Computed values

formula	symmetry	system	functional	calculated band gap at the surface [eV]
aluminium sulphide (Al2S3)	R-3c, No. 167	face: (0 1 2)	a search for surface states (r²SCAN)	2.87